| Formula | Symmetry | Case | Theory | Remark | Result |
|---|---|---|---|---|---|
| CoSnO2 | P6_3/mmc, #194 | - | MVS | - | electronic density of states near the Fermi level (within about 0.2 eV) 0.261 states/eV per atom |
| Ag2HgGeTe2S2 | C2, #5 | - | MACE-MPA-0 (machine-learned potential) | - | ΔEf -0.17 eV atom⁻¹ |
| LuSbS | I4/mmm, #139 | - | MACE-MPA-0 (machine-learned potential) | - | lowest zone-center optical phonon frequency (negative if imaginary) 39.29 1/cm |
| ZnGeO3 | Amm2, #38 | +1.6% [010] uniaxial strain | r²SCAN+D3(BJ)-ATM | - | lowest zone-center optical phonon frequency (negative if imaginary) 64.75 1/cm; relative permittivity εr (electronic contribution, averaged over directions) 3.130; polarization-averaged long-wavelength refractive index 1.769 |
| Ge2Sn2S3Se | R3m | +1.12% shear strain between [1-100] and [0001] | r2SCAN | doubtful: it relaxed to a cell whose proportions differ from the given one's by over 8% | strain energy 0.234 meV per atom; shear stress 0.287 GPa |
| MgAg2SnS4 | P-42m, #111 | -3% biaxial strain parallel to (001) | SOGGA | - | theoretical energy gap 0.48 eV |
| KSrSb | F-43m, #216 | - | PBEsol | - | theoretical minimum direct energy gap 1.508 eV |
| Ta2VRh | P4/mmm, #123 | - | optPBE-vdW | - | lowest zone-center optical phonon frequency (negative if imaginary) 98.26 1/cm |